Simulation summary

[HSEsol] HfO8Ti2W in Cmmm, -1% uniaxial strain along [100]: maximum site-projected spin moment = 0.586 μB
[PBE+U] Mn3Nb4O13 in Cm: maximum site-projected spin moment = 4.570 μB
[PBE+U] F12MnSr2Zn2 in P-1: maximum site-projected spin moment = 2.970 μB
[HSE] FeMnP2Se6, ultrathin sheet: maximum site-projected spin moment = 4.447 μB
[r²SCAN] Ba2F10FeMg2 in C2/m: maximum site-projected spin moment = 3.700 μB
[r²SCAN] F6Li2NaV in P2_1/c: maximum site-projected spin moment = 1.860 μB
[GGA-PBE] MnO4Ti in Cmmm: maximum site-projected spin moment = 2.437 μB
[SCAN] Cr2I2OS in Pmm2: maximum site-projected spin moment = 3.028 μB